DFT results

SrRhTeO6 (P312) | r2SCAN shifted to the HSE06 gap | computed absorption edge offset above Eg 0.02 eV | direct absorption edge (α = 10 μm⁻¹) 2.03 eV | absorption coefficient at 589 nm from direct transitions 16 per μm | theoretical maximum power conversion efficiency of a 0.5 μm thick solar cell from direct absorption 21.4 %
intermetallic Ti5WMn6 (Cmmm) | DFT (r2SCAN) | Drude plasma energy ħΩ_p 4.97 eV | root-mean-square Fermi velocity 4.12 ×10⁵ m/s | ρ0λ product 9.20 ×10⁻¹⁶ Ω m² | smallest principal plasma frequency 4.60 eV | max. plasma freq. 5.33 eV | resistivity–mean free path product along the best axis 8.08 ×10⁻¹⁶ Ω m²